With r2SCAN+rVV10, we obtain for RbMoBr6 [R-3m] an E_f of -0.94 eV atom⁻¹. Calculations on CoTaO4 [I41md] with DFT (r2SCAN) yield a magnetization M of 0.00 μB/atom. Calculations on LuRuGe [Pnma] with DFT-PBE yield an E_f of -0.69 eV atom⁻¹. Calculations on GdFeB₂ [Pnma] with DFT (r2SCAN) yield a calculated density of 8.23 g/cm3, a cohesive energy of the solid of 5.64 eV atom⁻¹ and an electronic DOS g(EF) of 0.15 per eV per atom.